Simulation summary

| compound | symmetry | case | method | average volume per atom [Å³ per atom] |
|---|---|---|---|---|
| rhombohedral Na3MnH6 | R-3, No. 148 | - | vdW-DF-cx | 10.9 |
| trigonal In3Al3NP5 | P3m1, No. 156 | - | DFT (r2SCAN) | 21.3 |
| tetragonal PbSiGe6 | I-4, No. 82 | +3% (001) biaxial strain | optB86b-vdW | 26.2 |
| Cd2SiO4 | Fddd | - | DFT (PBEsol) | 12.5 |
| trigonal Co2ZnGe2 | P-3m1, No. 164 | - | SCAN | 13.1 |
| LiCu3TiTe4 | P-43m | +4.5% biaxial strain in the (111) plane | HSEsol+SOC | 25.5 |
| TiAuGa | F-43m | - | WC | 18.2 |
| tetragonal LaYV2O8 | I-4, No. 82 | -2% (100) biaxial strain | DFT (PBEsol) | 12.2 |